Simulation summary

O2 on the α-cristobalite SiO2(101) facet with 4.9 Si–CH3 moieties per nm², not dissociated, surface concentration 0.61E14 cm-2 by RPBE-D3//r²SCAN+rVV10 (remark: not checked against measurements; at best metastable, as a reacted form is lower in r2SCAN+rVV10) → ΔE_ads (negative means binding) -0.09 eV
GeH4 on a-Si3N4 with 4.3 NH2 and 4.3 NH per nm², not dissociated, surface concentration 0.86E14 cm-2 by rev-vdW-DF2//r²SCAN+rVV10 (remark: not checked against measurements; one small patch, and a learned potential made the glass; the surface is metastable, as it has a lower form) → ΔE_ads (negative means binding) -0.30 eV
tBuNH2 adsorbed on Ru(0001), with a full layer of H in fcc hollows, not dissociated, surface concentration 0.99E14 cm-2 by r²SCAN+rVV10 (remark: not checked against measurements) → ΔE_ads (negative means binding) -0.59 eV
cyclo[CH2CH2CH2CHCH](ads) on Al3Ti(110), Al-terminated by optB88-vdW//rev-vdW-DF2 (remark: the same calculation in rev-vdW-DF2 missed its lab check) → binding energy to the surface (negative if bound) -0.59 eV, formation energy referenced to gas-phase CH4 and H2 4.22 eV
atomic Cl adsorbed on Si-terminated C54-TiSi2(111) precovered with 7.3 Cl per nm², supercell area of 1.36 nm² by RPBE//rev-vdW-DF2 (remark: the same calculation in rev-vdW-DF2 missed its lab check on clean surfaces; the surface itself rearranges; an adsorbed state may be short-lived; the layer has a lower arrangement that the search missed; may include a further rebuilding of the surface) → binding energy to the surface (negative if bound) -2.41 eV, coverage-induced change in adsorption energy from the clean surface (positive if weaker) 0.46 eV
AlMe3 adsorbed on Si(111), with one CH3 on each top Si atom, not dissociated, surface concentration 0.87E14 cm-2 by RPA+rSE@PBEsol//r²SCAN+rVV10 (remark: not checked against measurements; counts from the monomer, though the vapour can be largely dimers) → ΔE_ads (negative means binding) -0.41 eV
SiH4 on Co/Si-terminated CoSi(100) with 20.5 preadsorbed Co atoms/nm², supercell area of 1.17 nm² by optB88-vdW//rev-vdW-DF2 (remark: the same calculation in rev-vdW-DF2 missed its lab check on clean surfaces; it may split as it lands) → binding energy to the surface (negative if bound) -1.60 eV
CH4 on Ir(211) by RPBE//rev-vdW-DF2 (remark: the same calculation in rev-vdW-DF2 missed its lab check) → binding energy to the surface (negative if bound) 0.17 eV